DFT results

tetragonal CaLi<sub>2</sub>Nb<sub>2</sub>O<sub>7</sub> [I4/mmm] was studied in r2SCAN, where its volume equals 11.6 Å³ per atom. cubic AtBa<sub>2</sub>NaO<sub>6</sub> [Fm-3m] (-2.4% uniaxial strain along [001]) was studied in HSE06, where its theoretical smallest direct gap equals 2.910 eV, its energy relative to the unstrained cell equals 3.970 meV/atom and its uniaxial stress, positive in tension equals -3.428 GPa.